First-principles data

According to r2SCAN+rVV10, the (100) surface plane of ordered Mg0.5Hg0.25Cd0.25Se [P-4m2] has a surface energy γ of 0.5 J/m2.
According to r²SCAN, the (210) surface of MgTe [Fm-3m] has a surface energy γ of 0.4 J/m2.
According to r2SCAN+rVV10, the (11-20) surface plane of BaBi2S4 [P-6] (remark: may be polar) has a surface energy γ of 0.7 J/m2.
At the r²SCAN level, the (10-3) surface of Ba2ZnGa [P21/m] shows a surface energy γ of 0.5 J/m2.
At the r2SCAN+rVV10 level, the (02-21) surface plane of tetraphosphorus nonaoxide [R-3c] shows a surface energy γ of 0.3 J/m2.
According to r²SCAN, the (100) surface plane of Sc6Ni16Ge7 [Fm-3m] has a surface energy γ of 1.9 J/m2.
According to r²SCAN, the (11-1) surface plane of Cu4CdSi2S7 [Cc] has a surface energy γ of 0.4 J/m2.
According to r²SCAN, the (010) surface of Hf2Pd2Au [Cmcm] has a surface energy γ of 1.6 J/m2.